Computed values

## indium gallium zinc oxide in R3m, No. 160, K_{In} defect, ordered structure, charge state -2, phonon-carrier scattering neglected, defect concentration 1×10²⁰ cm⁻³, directionally averaged
PBEsol (partly with r²SCAN force constants) + T-matrix and Boltzmann transport results
remark: the same calculation in r2SCAN missed its lab check on dopants that give free carriers; the defect's scattering is probably a little low; the real, disordered material conducts heat much less well
lattice thermal conductivity κ_L at 300 K including only the force-constant perturbation of the defect: 18.5 W/m-K